Pb₂ZrTiO₆ (PZT 50/50) (Pmm2), F_O center (next to 2 Ti), 8.33% F / HSE06 / calculated widest band gap in the vicinity of the Fermi level: 1.710 eV / calculated occupied-unoccupied gap: 1.353 eV / net spin magnetic moment per cell: 1 μ_B / largest local magnetic moment (spin contribution): 0.862 μ_B
SrPb₂Ti₃O₉ (Pm), Va_Ti⁰ center (site 2 of 3), 30-atom cell / evGW0@r2SCAN / calculated widest band gap in the vicinity of the Fermi level: 2.548 eV / calculated occupied-unoccupied gap: 2.548 eV
Ga₂Al₉InP₆Sb₆ (P1), middle pair / HISS / calculated widest band gap in the vicinity of the Fermi level: 1.329 eV / calculated occupied-unoccupied gap: 1.329 eV
Rb3MgH5 (I4/mcm), Ga substituting for Mg, 1 in 4 / PBEsol / calculated widest band gap in the vicinity of the Fermi level: 2.701 eV / calculated occupied-unoccupied gap: 0.000 eV
MgIn₂SnAs₄ (I4̄2m) / HSE06 / calculated widest band gap in the vicinity of the Fermi level: 0.986 eV / calculated occupied-unoccupied gap: 0.986 eV
YSc2N3 (Pmmn) / HSE06 / calculated widest band gap in the vicinity of the Fermi level: 0.940 eV / calculated occupied-unoccupied gap: 0.940 eV
RaSrBr₄ (R3̄m), Va_Br⁰ center (4-fold site), 24-atom cell / ωB97X / calculated widest band gap in the vicinity of the Fermi level: 4.433 eV / calculated occupied-unoccupied gap: 2.735 eV / net spin magnetic moment per cell: 1 μ_B / largest local magnetic moment (spin contribution): 0.023 μ_B
CrFCl₂ (Immm) / HSE06 / calculated widest band gap in the vicinity of the Fermi level: 3.771 eV / calculated occupied-unoccupied gap: 3.771 eV / largest local magnetic moment (spin contribution): 2.582 μ_B